At the HSE06 level, the (11-20) surface of BaSrTe2 in R3m (11.7 Å film) shows a VBM depth below vacuum of 4.56 eV.
According to HSE06, a (110)-cut slab of SrTcO3 (slab thickness of about 10 Å, surface indexed in the ordered cell) has a VBM depth below vacuum of 4.41 eV.
According to PBEsol, the (110) surface plane of CaIrO3-type magnesium metagermanate (film 5.4 angstroms in thickness) has a VBM depth below vacuum of 5.91 eV.
At the r²SCAN+D3(BJ) level, the (100) surface plane of Cd5Se4Te in I-4 (film 14.6 angstroms in thickness) shows a VBM depth below vacuum of 5.74 eV.
At the r2SCAN level, the (110) surface plane of Cu2CdSiS2Se2 in Fmm2 (film 5.5 angstroms in thickness) shows a VBM depth below vacuum of 5.93 eV.
At the LAK level, the (001) surface plane of K2MgH4 in I4/mmm (film 20.1 angstroms in thickness) shows a VBM depth below vacuum of 3.91 eV.
According to BEEF-vdW, the (110) surface plane of KAuC2 in P4/mmm (film 12.0 angstroms in thickness) has a VBM depth below vacuum of 5.18 eV.
At the rVV10 level, a sheet of MnS2O6F2 in P-3 (2 layers) shows a VBM depth below vacuum of 6.39 eV.